Simulation summary

second intermediate in the aqueous cleavage of the Ge-Ge bond of Ge(GeH3)F2-GeH3 (a cluster model of germanium) by F⁻, 3 further explicit waters, etchant at 1 mol/L, associative path; at this point: adduct by B3LYP-D4/C-PCM => Ge-Ge bond distance (bond to the leaving group) 2.492 Å, new-bond length d(Ge–O) 2.355 Å, bond angle between the newly attached and departing groups 86 deg
first intermediate in the aqueous cleavage of the Ge-Ge bond of GeF3-GeH3 (a cluster model of germanium) by F⁻, 3 further explicit waters, etchant at 1 mol/L, associative path; at this point: adduct by B3LYP-D4/C-PCM => Ge-Ge bond distance (bond to the leaving group) 2.442 Å
second transition state in the aqueous oxidation of the Ge-Ge bond of GeHF2-GeH3 (a cluster model of germanium) by H2O2, 3 further explicit waters, etchant at 1 mol/L, multistep oxidation; at this point: Ge-O forms, Ge-Ge breaks, O-O breaks and H transfer by B3LYP-D4/C-PCM => Ge-Ge bond distance (bond to the leaving group) 2.549 Å, modulus of the imaginary frequency ωi 463 1/cm
second transition state in the aqueous cleavage of the Ge-Ge bond of Ge(GeH3)3-GeH3 (a cluster model of germanium) by F⁻, 3 further explicit waters, etchant at 1 mol/L, direct path with no adduct; at this point: Ge-O forms and H transfer by B3LYP-D4/C-PCM => Ge-Ge bond distance (bond to the leaving group) 4.289 Å, modulus of the imaginary frequency ωi 1419 1/cm, length of the partially formed Ge-O bond 2.172 Å, angle between the incoming and leaving groups at the reaction center 44 deg
intermediate in the aqueous cleavage of the Ge-Ge bond of GeH(SiH3)2-GeH3 (a cluster model of SiGe) by F⁻, 3 further explicit waters, etchant at 1 mol/L, direct path with no adduct; at this point: with the bond broken and a new group on the center by B3LYP-D4/C-PCM => Ge-Ge bond distance (bond to the leaving group) 4.323 Å
first intermediate in the aqueous cleavage of the Ge-Ge bond of Ge(GeH3)(OH)2-GeH3 (a cluster model of germanium) by F⁻ with NH4⁺, 3 further explicit waters, etchant at 1 mol/L, its parts already together, associative path; at this point: adduct by B3LYP-D4/C-PCM => Ge-Ge bond distance (bond to the leaving group) 2.439 Å, new-bond length d(Ge–F) 2.184 Å, bond angle between the newly attached and departing groups 84 deg
intermediate in the aqueous cleavage of the Ge-Ge bond of Ge(GeH3)3-GeH3 (a cluster model of germanium) by HF2⁻, 3 further explicit waters, etchant at 1 mol/L, direct path with no adduct; at this point: with the bond broken and a new group on the center by B3LYP-D4/C-PCM => Ge-Ge bond distance (bond to the leaving group) 3.627 Å, new-bond length d(Ge–F) 1.929 Å, bond angle between the newly attached and departing groups 167 deg
transition state in the aqueous oxidation of the Ge-Ge bond of GeH2(GeH3)-GeH3 (a cluster model of germanium) by ClO⁻, 3 further explicit waters, etchant at 1 mol/L, one-step oxidation; at this point: 2 Ge-O bonds form, Ge-Ge breaks and O-Cl breaks by B3LYP-D4/C-PCM => Ge-Ge bond distance (bond to the leaving group) 2.568 Å, modulus of the imaginary frequency ωi 423 1/cm, length of the partially formed Ge-O bond 2.032 Å, angle between the incoming and leaving groups at the reaction center 67 deg